Computed values

reaction HfCp2Cl2* + H* → HfCpCl2* + CpH* on Hf/N-terminated HfN(100)
functional: harmonic transition-state theory on optB88-vdW//rev-vdW-DF2
remark: the same calculation in rev-vdW-DF2 missed its lab check on barriers; a lower minimum lies just before the saddle; only an estimate, as no saddle converged
base-10 logarithm of the per-site forward rate constant in s⁻¹ at 200 °C and unit coverages: 1.7
base-10 logarithm of the per-site forward rate constant in s⁻¹ at 300 °C and unit coverages: 3.5
base-10 logarithm of the per-site forward rate constant in s⁻¹ at 400 °C and unit coverages: 4.7

reaction Al(acac)I* → AlI* + acac* on Al-terminated Ni2Al3(10-11), acac: acetylacetonate
functional: harmonic transition-state theory on RPBE//rev-vdW-DF2
log10 of the forward rate constant in s⁻¹ at 200 °C: 4.5
log10 of the forward rate constant in s⁻¹ at 300 °C: 6.1
log10 of the forward rate constant in s⁻¹ at 400 °C: 7.3
log10 of the reverse rate constant in s⁻¹ at 300 °C, per site at unit coverages: 3.2

the reaction Al(CH3)2* → Al(CH3)* + CH3* on Al/Rh-terminated RhAl(110) precovered with 9.9 Al per nm², 1.01 nm² cell
functional: harmonic transition-state theory on rev-vdW-DF2
remark: this method missed its lab check on clean surfaces' barriers; the saddle is mainly another motion than the bond's breaking
log10 of the forward rate constant in s⁻¹ at 200 °C: 12.6
log10 of the forward rate constant in s⁻¹ at 300 °C: 12.6
log10 of the forward rate constant in s⁻¹ at 400 °C: 12.6
log10 of the reverse rate constant in s⁻¹ at 300 °C, per site at unit coverages: 2.6

the reaction CHCHCO* → CHCHC* + O* on Ir(100)
functional: harmonic transition-state theory on optB88-vdW//rev-vdW-DF2
remark: the same calculation in rev-vdW-DF2 missed its lab check on barriers
log10 of the forward rate constant in s⁻¹ at 200 °C: 3.1
log10 of the forward rate constant in s⁻¹ at 300 °C: 4.6
log10 of the forward rate constant in s⁻¹ at 400 °C: 5.7
log10 of the reverse rate constant in s⁻¹ at 300 °C, per site at unit coverages: 6.0

reaction Ru(acac)3* → Ru(CH3C(O)CHC(CH2)O)(acac)2* + H* on Ru(0001) precovered with 5.0 CH3 per nm², 1.59 nm² cell, acac: acetylacetonate
functional: harmonic transition-state theory on r2SCAN+rVV10//rev-vdW-DF2
remark: the same calculation in rev-vdW-DF2 missed its lab check on clean surfaces' barriers; may be too fast, as any rise to the separated fragments isn't counted
log10 of the forward rate constant in s⁻¹ at 200 °C: 12.2
log10 of the forward rate constant in s⁻¹ at 300 °C: 12.3
log10 of the forward rate constant in s⁻¹ at 400 °C: 12.5

the reaction CCHCO* → CHC* + CO* on Pt(111)
functional: harmonic transition-state theory on rev-vdW-DF2
remark: this method missed its lab check on barriers
log10 of the forward rate constant in s⁻¹ at 200 °C: 5.2
log10 of the forward rate constant in s⁻¹ at 300 °C: 6.7
log10 of the forward rate constant in s⁻¹ at 400 °C: 7.8
log10 of the reverse rate constant in s⁻¹ at 300 °C, per site at unit coverages: 5.3

the reaction CHCHO* → CHCO* + H* on Rh(100)
functional: harmonic transition-state theory on RPBE//rev-vdW-DF2
log10 of the forward rate constant in s⁻¹ at 200 °C: 8.5
log10 of the forward rate constant in s⁻¹ at 300 °C: 9.3
log10 of the forward rate constant in s⁻¹ at 400 °C: 9.9
log10 of the reverse rate constant in s⁻¹ at 300 °C, per site at unit coverages: 4.4

H loss from SiH2Cl2* to give SiHCl2* and H* on the Si-terminated (10-12) facet of NbSi2 already carrying 6.5 Br adatoms per nm², surface cell area 1.53 nm²
functional: harmonic transition-state theory on rev-vdW-DF2
remark: this method missed its lab check on clean surfaces' barriers; the surface itself rearranges; an adsorbed state may be short-lived; the layer rearranges into a higher form than its reference, and a lower one may exist
log10 of the forward rate constant in s⁻¹ at 200 °C: 0.7
log10 of the forward rate constant in s⁻¹ at 300 °C: 2.5
log10 of the forward rate constant in s⁻¹ at 400 °C: 3.8

reaction NiO(tmeda)* → NiO* + tmeda* on Ni(111), tmeda: tetramethylethylenediamine
functional: harmonic transition-state theory on r2SCAN+rVV10//rev-vdW-DF2
remark: the same calculation in rev-vdW-DF2 missed its lab check on barriers; the saddle has no imaginary mode on a rigid slab; DFT didn't follow the whole path
log10 of the forward rate constant in s⁻¹ at 200 °C: -2.5
log10 of the forward rate constant in s⁻¹ at 300 °C: 0.3
log10 of the forward rate constant in s⁻¹ at 400 °C: 2.3
log10 of the reverse rate constant in s⁻¹ at 300 °C, per site at unit coverages: 9.2

elementary step MoOCl3* → MoOCl2* + Cl* on B-covered Mo(110) with 23.2 preadsorbed B atoms per nm², surface cell area 1.12 nm²
functional: harmonic transition-state theory on optB88-vdW//rev-vdW-DF2
remark: the same calculation in rev-vdW-DF2 missed its lab check on clean surfaces' barriers; may be too fast, as any rise to the separated fragments isn't counted
log10 of the forward rate constant in s⁻¹ at 200 °C: 10.2
log10 of the forward rate constant in s⁻¹ at 300 °C: 10.6
log10 of the forward rate constant in s⁻¹ at 400 °C: 10.9
reactive sticking coefficient at 300 °C (log10): 0.0

O elimination from adsorbed CO2 to adsorbed CO on Al-terminated RuAl(100) already carrying 11.2 CO/nm², surface cell area 1.07 nm²
functional: harmonic transition-state theory on RPBE//rev-vdW-DF2
remark: an adsorbed state may be short-lived; the layer rearranges into a higher form than its reference, and a lower one may exist
log10 of the forward rate constant in s⁻¹ at 200 °C: -13.1
log10 of the forward rate constant in s⁻¹ at 300 °C: -8.9
log10 of the forward rate constant in s⁻¹ at 400 °C: -6.0

reaction Mo(HN(CH3)2)(N(CH3)2)2(NH2)* → Mo(N(CH3)2)2(NH2)* + HN(CH3)2* on Mo/N-terminated β-Mo2N(001)
functional: harmonic transition-state theory on rev-vdW-DF2
remark: this method missed its lab check on barriers; the program warned about an electronic state; only an estimate, as no saddle converged
log10 of the forward rate constant in s⁻¹ at 200 °C: 5.1
log10 of the forward rate constant in s⁻¹ at 300 °C: 6.7
log10 of the forward rate constant in s⁻¹ at 400 °C: 7.7
log10 of the reverse rate constant in s⁻¹ at 300 °C, per site at unit coverages: 0.6

decomposition of adsorbed Co(CH2CHCH2)(CO)2 to adsorbed Co(CO)2 and adsorbed CH2CHCH2 on Co/Si-terminated CoSi2(110)
functional: harmonic transition-state theory on r2SCAN+rVV10//rev-vdW-DF2
remark: the same calculation in rev-vdW-DF2 missed its lab check on barriers; the barrier may be too low, as DFT didn't follow the whole path
log10 of the forward rate constant in s⁻¹ at 200 °C: 5.7
log10 of the forward rate constant in s⁻¹ at 300 °C: 7.1
log10 of the forward rate constant in s⁻¹ at 400 °C: 8.1
log10 of the reverse rate constant in s⁻¹ at 300 °C, per site at unit coverages: 3.3

reaction RhCl(CO)2* → RhCl(CO)* + CO* on Si-terminated MnP-type RhSi(011) (axes b < a < c) precovered with 7.6 I per nm², surface cell area 1.58 nm²
functional: harmonic transition-state theory on rev-vdW-DF2
remark: this method missed its lab check on clean surfaces' barriers; the layer rearranges into a higher form than its reference, and a lower one may exist; may be too fast, as any rise to the separated fragments isn't counted
log10 of the forward rate constant in s⁻¹ at 200 °C: -0.5
log10 of the forward rate constant in s⁻¹ at 300 °C: 1.4
log10 of the forward rate constant in s⁻¹ at 400 °C: 2.8
common logarithm of the reaction probability per surface collision from the gas phase at 300 °C, layer blocking not included: -5.0

the reaction MoF3* → MoF2* + F* on Mo/Si-terminated tetragonal MoSi2(110)
functional: harmonic transition-state theory on optB88-vdW//rev-vdW-DF2
remark: the same calculation in rev-vdW-DF2 missed its lab check on barriers
log10 of the forward rate constant in s⁻¹ at 200 °C: 4.9
log10 of the forward rate constant in s⁻¹ at 300 °C: 6.2
log10 of the forward rate constant in s⁻¹ at 400 °C: 7.2
log10 of the reverse rate constant in s⁻¹ at 300 °C, per site at unit coverages: 7.1

reaction H2* → 2 H* on Si-terminated TaSi2(10-12) precovered with 15.7 H per nm², surface cell area 1.53 nm²
functional: harmonic transition-state theory on rev-vdW-DF2
remark: this method missed its lab check on clean surfaces' barriers; the surface itself rearranges; the layer rearranges into a lower form than its reference; the layer has a lower arrangement that the search missed; counts from the reactant's rearranged layer; the search may have missed a lower arrangement of the layer; DFT didn't follow the whole path
log10 of the forward rate constant in s⁻¹ at 200 °C: -1.6
log10 of the forward rate constant in s⁻¹ at 300 °C: 0.4
log10 of the forward rate constant in s⁻¹ at 400 °C: 1.7

the reaction CH2CHCH* → CHCHCH* + H* on Ni-terminated δ-Ni2Si(100) (axes b < a < c) precovered with 15.3 Si per nm², 1.05 nm² cell
functional: harmonic transition-state theory on rev-vdW-DF2
remark: this method missed its lab check on clean surfaces' barriers; the surface itself rearranges
log10 of the forward rate constant in s⁻¹ at 200 °C: -1.8
log10 of the forward rate constant in s⁻¹ at 300 °C: 1.0
log10 of the forward rate constant in s⁻¹ at 400 °C: 3.0

the reaction SiCl4* → SiCl3* + Cl* on Si-terminated Mo3Si(110) precovered with 16.3 O per nm², 1.35 nm² cell
functional: harmonic transition-state theory on rev-vdW-DF2
remark: this method missed its lab check on clean surfaces' barriers; the surface itself rearranges; the layer rearranges into a lower form than its reference; the barrier may be too high, as the path starts above the reactants' lowest state; counts from the reactant's rearranged layer; the top may be too high, as its layer is in a higher form than the reactant's; the search may have missed a lower arrangement of the layer; may include a further rebuilding of the surface; the barrier may be too low, as DFT didn't follow the whole path; a lower path may have been missed; may be too fast, as any rise to the separated fragments isn't counted
log10 of the forward rate constant in s⁻¹ at 200 °C: -3.5
log10 of the forward rate constant in s⁻¹ at 300 °C: -0.6
log10 of the forward rate constant in s⁻¹ at 400 °C: 1.4

reaction Sc(Me-amd)3* → Sc(CH3NC(CH3)NCH2)(Me-amd)2* + H* on Al/Sc-terminated Al3Sc(111) precovered with 2.5 CH3CH(CH2)CH3 per nm², 2.03 nm² cell, Me-amd: N,N'-dimethylacetamidinate
functional: harmonic transition-state theory on r2SCAN+rVV10//rev-vdW-DF2
remark: the same calculation in rev-vdW-DF2 missed its lab check on clean surfaces' barriers; may be too fast, as any rise to the separated fragments isn't counted
log10 of the forward rate constant in s⁻¹ at 200 °C: 3.9
log10 of the forward rate constant in s⁻¹ at 300 °C: 5.6
log10 of the forward rate constant in s⁻¹ at 400 °C: 6.8
common logarithm of the reaction probability per surface collision from the gas phase at 300 °C, layer blocking not included: -1.6

the reaction SiBr2I* → SiBrI* + Br* on Si/Ti-terminated C54-TiSi2(131) (axes a < b < c)
functional: harmonic transition-state theory on r2SCAN+rVV10//rev-vdW-DF2
remark: the same calculation in rev-vdW-DF2 missed its lab check on barriers
log10 of the forward rate constant in s⁻¹ at 200 °C: 10.7
log10 of the forward rate constant in s⁻¹ at 300 °C: 11.0
log10 of the forward rate constant in s⁻¹ at 400 °C: 11.3

reaction Ni(Cp)* + H* → Ni* + CpH* on Al-terminated NiAl(100)
functional: harmonic transition-state theory on rev-vdW-DF2
remark: this method missed its lab check on barriers; the saddle is only one stage's, and another may be higher; DFT didn't follow the whole path
base-10 logarithm of the per-site forward rate constant in s⁻¹ at 200 °C and unit coverages: -4.8
base-10 logarithm of the per-site forward rate constant in s⁻¹ at 300 °C and unit coverages: -2.2
base-10 logarithm of the per-site forward rate constant in s⁻¹ at 400 °C and unit coverages: -0.3
log10 of the reverse rate constant in s⁻¹ at 300 °C, per site at unit coverages: 1.0

the reaction NH3* + O* → NH2* + OH* on Sc/Si-terminated ScSi(010) (axes c < a < b)
functional: harmonic transition-state theory on optB88-vdW//rev-vdW-DF2
remark: the same calculation in rev-vdW-DF2 missed its lab check on barriers; a lower minimum lies just before the saddle
base-10 logarithm of the per-site forward rate constant in s⁻¹ at 200 °C and unit coverages: 8.9
base-10 logarithm of the per-site forward rate constant in s⁻¹ at 300 °C and unit coverages: 9.4
base-10 logarithm of the per-site forward rate constant in s⁻¹ at 400 °C and unit coverages: 9.7

SiCl4* dissociating into SiCl3* and Cl* on Ru/Si-terminated RuSi (CsCl type) (110) precovered with 6.2 CO per square nanometre, surface cell area 0.97 nm²
functional: harmonic transition-state theory on r2SCAN+rVV10//rev-vdW-DF2
remark: the same calculation in rev-vdW-DF2 missed its lab check on clean surfaces' barriers; may be too fast, as any rise to the separated fragments isn't counted; DFT didn't follow the whole path
log10 of the forward rate constant in s⁻¹ at 200 °C: -1.3
log10 of the forward rate constant in s⁻¹ at 300 °C: 1.0
log10 of the forward rate constant in s⁻¹ at 400 °C: 2.6
common logarithm of the reaction probability per surface collision from the gas phase at 300 °C, layer blocking not included: -9.7

reaction Ti(CH3CH(CH3)O)2* → Ti(CH3CH(CH2)O)(CH3CH(CH3)O)* + H* on Si/Ti-terminated Ti5Si3(0001)
functional: harmonic transition-state theory on optB88-vdW//rev-vdW-DF2
remark: the same calculation in rev-vdW-DF2 missed its lab check on barriers; the program warned about an electronic state
log10 of the forward rate constant in s⁻¹ at 200 °C: 7.3
log10 of the forward rate constant in s⁻¹ at 300 °C: 8.2
log10 of the forward rate constant in s⁻¹ at 400 °C: 8.8
log10 of the reverse rate constant in s⁻¹ at 300 °C, per site at unit coverages: -4.8

surface reaction SiCl2I_ads → SiCl2_ads + I_ads on NiSi(010) terminated by both Ni and Si atoms (axis convention b < a < c)
functional: harmonic transition-state theory on RPBE//rev-vdW-DF2
log10 of the forward rate constant in s⁻¹ at 200 °C: 11.2
log10 of the forward rate constant in s⁻¹ at 300 °C: 11.5
log10 of the forward rate constant in s⁻¹ at 400 °C: 11.7
log10 of the reverse rate constant in s⁻¹ at 300 °C, per site at unit coverages: 5.4

Al(N(CH3)2)(Cp)* decomposition to Al(Cp)* and N(CH3)2* on IrAl(110) (Al/Ir-terminated)
functional: harmonic transition-state theory on r2SCAN+rVV10//rev-vdW-DF2
remark: the same calculation in rev-vdW-DF2 missed its lab check on barriers; an adsorbate's ring lies on the surface, and has nearly left its metal; the barrier may be far too high, as the path may not begin at the reactant's lowest pose
log10 of the forward rate constant in s⁻¹ at 200 °C: -1.8
log10 of the forward rate constant in s⁻¹ at 300 °C: 0.9
log10 of the forward rate constant in s⁻¹ at 400 °C: 2.8

reaction Ta(N(CH3)2)5(NH3)* → Ta(HN(CH3)2)(N(CH3)2)4(NH2)* on N-terminated ε-TaN(10-11)
functional: harmonic transition-state theory on r2SCAN+rVV10//rev-vdW-DF2
remark: the same calculation in rev-vdW-DF2 missed its lab check on barriers; further bonds break past the saddle
log10 of the forward rate constant in s⁻¹ at 200 °C: 7.8
log10 of the forward rate constant in s⁻¹ at 300 °C: 8.2
log10 of the forward rate constant in s⁻¹ at 400 °C: 8.4
300 °C reverse rate constant, log10(k/s⁻¹): -0.4

CH2NH2* → CHNH2* + H* step on the (001) face of Al/Cu-terminated η2-CuAl, indexed with b < c < a
functional: harmonic transition-state theory on rev-vdW-DF2
remark: this method missed its lab check on barriers; a much lower path may exist
log10 of the forward rate constant in s⁻¹ at 200 °C: -2.9
log10 of the forward rate constant in s⁻¹ at 300 °C: 0.1
log10 of the forward rate constant in s⁻¹ at 400 °C: 2.2
log10 of the reverse rate constant in s⁻¹ at 300 °C, per site at unit coverages: 6.3